Calculated properties

monoclinic HgCdBeTe3 in Cm
functional: hybrid DFT (HSE06)
computed minimum direct energy gap: 1.479 eV

trigonal Cd2BeTe3 in P3m1, +2.4% biaxial strain parallel to (0001)
functional: PBEsol+D3(BJ)
computed minimum direct energy gap: 1.227 eV

rhombohedral LaHBr2 in R3m
functional: HSE06+D3
computed minimum direct energy gap: 5.009 eV

rhombohedral InSiP in R3m
functional: hybrid DFT (HSE06)
computed minimum direct energy gap: 1.532 eV